Formula, Symmetry, System, Functional, Calculated band gap [eV]
LiZr2N3, "P3_112, #151", start: r²SCAN, GW (G₀W₀@r2SCAN), 1.58
MgGa2TeSe3, "P1, #1", -, HSE, 2.63